PBEsol predicts that the (110) surface of K3NbO2S2 in Fmm2 (13.7 Å film) has a conduction band minimum below the vacuum level of 2.3 eV.
PBEsol gives a film, in (100) orientation, of Al2CaTe4 (about 12 Å thick (on the ordered crystal's own axes)) a conduction band minimum below the vacuum level of 3.9 eV.
r2SCAN+D4+SOC predicts that a (001)-oriented surface of BBaCuSe3 in C2/m (7.1 Å film) has a conduction band minimum below the vacuum level of 3.0 eV.
HSEsol predicts that a (100)-oriented surface of Cd4HgS4Te in Imm2 (8.5 Å film) has a conduction band minimum below the vacuum level of 4.2 eV.
r2SCAN+rVV10 predicts that a sheet of NiO2 has a conduction band minimum below the vacuum level of 6.9 eV.
HSE06 predicts that a (100)-oriented surface of SSeTeZn3 in Imm2 (8.1 Å film) has a conduction band minimum below the vacuum level of 3.4 eV.
vdW-DF-cx gives a 2D sheet of S9SeSn4Ti in Cm (2 layers) a conduction band minimum below the vacuum level of 5.9 eV.
LDA predicts that a 2D sheet of ordered ZrS1.5Se0.5 in Pmn21 (4 layers) (remark: doubtful) has a conduction band minimum below the vacuum level of 5.7 eV.
r2SCAN+D4 gives a (100)-oriented surface of CdSSe2Zn2 in I-4m2 (6.0 Å film) a conduction band minimum below the vacuum level of 3.7 eV.
HISS gives the (11-20) surface of BaCaS2 in P63/mmc (10.4 Å film) a conduction band minimum below the vacuum level of 1.4 eV.
LDA predicts that a (100)-oriented surface of Pb2S3Sn2Te in P-1 (20.7 Å film) (remark: doubtful: the cells may differ in a second way, such as a distortion that only some of them made, so their differences needn't come from the stated change) has a conduction band minimum below the vacuum level of 4.7 eV.
LDA gives a (100)-oriented surface of ordered Cd0.8Hg0.2Se in I-4m2 (8.6 Å film) a conduction band minimum below the vacuum level of 4.8 eV.